Simulation summary

Sc2ZnVO6 in P1, Va(O)^{×} defect (site 5 of 6), 30-atom simulation cell / HSE06 (remark: doubtful: the cell isn't fully relaxed) / calculated widest gap near the Fermi level: 2.111 eV / calculated gap between filled and empty levels: 2.111 eV / net spin moment of the cell: 5 μB / largest spin moment on one atom: 1.597 μB
MgCd3Se2Te2 in Cmm2, Bi(Te) defect, site fraction 1/8 / r2SCAN+D3(BJ) / net spin moment of the cell: 1 μB / largest spin moment on one atom: 0.279 μB
TaRuGe in P-6m2 / r2SCAN / formation energy: -0.36 eV/atom
Zr2SSeTe2 in Pm, two-dimensional (2D) nanosheet, thickness 1 layer / HISS+SOC (remark: doubtful: this k-mesh is coarse for a metal) / electron affinity: 4.83 eV
Ti2Pt2In in P4/mbm / PET-MAD-S 1.6 (machine-learned potential) / bulk modulus: 146 GPa
RbSbF3Br in P-1, Ge(Sb) defect, site fraction 1/6 / r2SCAN (remark: doubtful: the result may have an error that comes from the set-up or the analysis) / largest spin moment on one atom: 0.176 μB
magnesium aluminate in Cmcm, Ti(Mg) defect, site fraction 1/6 / PBE0 / calculated widest gap near the Fermi level: 4.270 eV / calculated gap between filled and empty levels: 3.069 eV / net spin moment of the cell: 2 μB / largest spin moment on one atom: 1.466 μB
Y5Fe2 in C2/c, (100) surface, 7.7 Å thick / r2SCAN / density of states within about 0.2 eV of the Fermi level: 1.118 states/eV per atom